Calculated properties

Compound, Symmetry, Case, Theory, Remark, Result, measured
Al2PAs, P3m1, -, GW (G₀W₀@PBE), -, calculated minimum direct band gap 2.777 eV, -
Cd3Be2S5, R3m, -, PET-OMat-S (machine-learned potential), without LO-TO splitting, highest-frequency Γ mode without LO–TO splitting 619 1/cm, -
Na2TlFeF6, P21/c, -, PBE+U, -, volume per atom 15.7 A^3/atom, -
wurtzite ZnO, P63mc, -, rev-vdW-DF2, -, transverse sound velocity vt of the polycrystalline aggregate 2.695 km s⁻¹; elastic-constant Debye temperature TD 393.4 K, "transverse speed of sound 2.84 km/s (293 K), Debye temperature 416 K"
strontium dioxide, I4/mmm, -, GW (G₀W₀@PBE), -, calculated E_gap 5.19 eV, -
alpha-quartz SiO2, P3121, +1.2% biaxial strain in the (0001) plane, Tersoff (force field), -, elastic strain energy 1.234 meV atom⁻¹; direction-averaged in-plane stress σip (positive for tension) 1.214 GPa, -
KYBiTaO6, P4mm, -, HSE06@PBE, -, calculated E_gap 3.12 eV, -
Ti3Co3GeSi2, P-6, -, BLYP, doubtful: it includes the strain energy of another functional's geometry, heat of formation -0.54 eV atom⁻¹, -